First-principles data

r²SCAN predicts that Cu8Ir(BC2N2)(BC4N4)7(CN)N (space group P1) (remark: the magnetic order is undecided) has a maximum local moment m$_{max}$ of 0.31 μ_B, a magnetisation μ$_{0M}$ of 0.01 T and a ferromagnetic stabilization energy relative to the lowest competing magnetic order of 0.0 meV per magnetic atom.
r²SCAN gives orthorhombic Co$_{2}$NiGe$_{2}$ (space group Pmma) a maximum local moment m$_{max}$ of 0.59 μ_B, a magnetisation μ$_{0M}$ of 0.14 T, an absolute spin polarisation at the Fermi level of 6 % and a ferromagnetic stabilization energy relative to the lowest competing magnetic order of 7 meV per magnetic atom.
r²SCAN gives hexagonal Y$_{4}$MgN$_{3}$ (space group P6$_{3}$/mmc) (remark: the magnetic order is undecided) a maximum local moment m$_{max}$ of 0.07 μ_B, a magnetisation μ$_{0M}$ of 0.05 T and an absolute spin polarisation at the Fermi level of 18 %.
r²SCAN gives hexagonal PaFeAl (space group P$\bar{6}$2m) a maximum local moment m$_{max}$ of 1.75 μ_B, a magnetisation μ$_{0M}$ of 0.10 T, an absolute spin polarisation at the Fermi level of 1 % and a ferromagnetic stabilization energy relative to the lowest competing magnetic order of 19 meV per magnetic atom.
r²SCAN predicts that monoclinic Hg$_{12}$Cd$_{11}$AuO$_{24}$ (space group C2/m) (remark: the magnetic order is undecided) has a maximum local moment m$_{max}$ of 0.45 μ_B, a magnetisation μ$_{0M}$ of 0.02 T, an absolute spin polarisation at the Fermi level of 70 % and a ferromagnetic stabilization energy relative to the lowest competing magnetic order of 0.0 meV per magnetic atom.
r²SCAN predicts that Cr2Ni (space group P42/mnm) has a maximum local moment m$_{max}$ of 2.83 μ_B, a magnetisation μ$_{0M}$ of 0.00 T and an absolute spin polarisation at the Fermi level of 0.00 %.
HSE predicts that ytterbium gallium garnet (Yb$_{3}$Ga$_{5}$O$_{12}$) (remark: the magnetic order is undecided) has a maximum local moment m$_{max}$ of 0.98 μ_B, a magnetisation μ$_{0M}$ of 0.00 T and a ferromagnetic stabilization energy relative to the lowest competing magnetic order of 0.0 meV per magnetic atom.
r²SCAN gives monoclinic Sc$_{4}$NiTe (space group P2$_{1}$/m) (remark: the magnetic order is undecided) a maximum local moment m$_{max}$ of 0.24 μ_B, a magnetisation μ$_{0M}$ of 0.00 T, an absolute spin polarisation at the Fermi level of 0.00 % and a ferromagnetic stabilization energy relative to the lowest competing magnetic order of -3 meV per magnetic atom.